According to r2SCAN+D3(BJ)-ATM, CsLuSe2 [P63/mmc] has an energy of formation of -1.98 eV per atom.
According to DFT-LDA, double perovskite MgLa₂GeO₆ has a volume of 11.4 Å³ per atom.
At the HSE level, Ba₂AuCu [Fm3̄m, cubic] shows a lowest optical phonon at the zone centre (negative if imaginary) of 47.14 cm⁻¹.
According to HSE, V₃PdN [Pm3̄m, cubic] has a calculated band gap of 0.00 eV.